First-principles data

La2Pt6Zn (space group P-3m1)
functional: r2SCAN meta-GGA
volume: 19 Å³ per atom

RbSrSb (space group #129)
functional: PET-OMAD-S (machine-learned potential)
volume: 44 Å³ per atom

RuCu$_{2}$Al$_{3}$ (space group #123)
functional: DFT (PBEsol)
volume: 13 Å³ per atom

ordered Ta$_{0.25}$Nb$_{0.75}$Ru (space group #139)
functional: MACE-MPA-0 (machine-learned potential)
volume: 16 Å³ per atom

AuAgSn2 (space group P21/m)
functional: PET-MAD-S 1.6 (machine-learned potential)
volume: 22 Å³ per atom

ScIn$_{2}$CrO$_{6}$ (space group #146)
functional: HSE06 hybrid DFT
volume: 12 Å³ per atom

Sr2AlBiO6 (space group I4/m)
functional: DFT (PBEsol)
volume: 12 Å³ per atom

SrNiO$_{3}$ (space group #62)
functional: DFT (PBEsol)
volume: 11 Å³ per atom

ordered PuAs$_{0.5}$P$_{0.5}$ (space group #123)
functional: SevenNet-0 (machine-learned potential)
volume: 24 Å³ per atom

Mg2Nb2O7 (space group C2/m)
functional: HSE06 hybrid DFT
volume: 13 Å³ per atom

Cd$_{3}$Zn$_{3}$Te$_{2}$S$_{2}$Se$_{2}$ (space group #8)
functional: r2SCANh
volume: 26 Å³ per atom

Mg$_{3}$ZnAl (space group #12)
functional: DFT (PBEsol)
volume: 20 Å³ per atom

Na$_{2}$ZnTiSSe$_{3}$ (space group #8)
functional: MACE-MPA-0+D3(BJ) (machine-learned potential)
volume: 24 Å³ per atom

Y$_{2}$Pd$_{2}$Au (space group #127)
functional: DFT (PBEsol)
volume: 20 Å³ per atom

Ca4MgIn3 (space group R-3m)
functional: HSE12s+SOC
volume: 29 Å³ per atom

MoFeCo$_{3}$ (space group #1)
functional: r2SCAN meta-GGA
volume: 12 Å³ per atom

Ru$_{6}$Co$_{6}$CuNi$_{3}$ (space group #42)
functional: PET-OMat-S (machine-learned potential)
volume: 12 Å³ per atom

Cu$_{4}$Hg$_{2}$Ge$_{2}$Te$_{3}$S$_{5}$ (space group #6)
functional: DFT (PBEsol)
volume: 23 Å³ per atom

Ti4Ge2SnPb (space group P2/m)
functional: r2SCAN meta-GGA
volume: 20 Å³ per atom

HfRhAs (space group #189)
functional: PET-MAD-S 1.6 (machine-learned potential)
volume: 16 Å³ per atom

Y$_{2}$ScIn$_{3}$Se$_{6}$ (space group #12)
functional: HSE06 hybrid DFT
volume: 28 Å³ per atom

Ru$_{4}$Pd$_{4}$Sb$_{3}$As (space group #215)
functional: MS-B86bl
volume: 18 Å³ per atom

YRh2Ga2 (space group P4/nmm)
functional: r2SCAN meta-GGA
volume: 18 Å³ per atom

YAgAl$_{4}$Ge$_{2}$ (space group #166)
functional: r2SCAN meta-GGA
volume: 20 Å³ per atom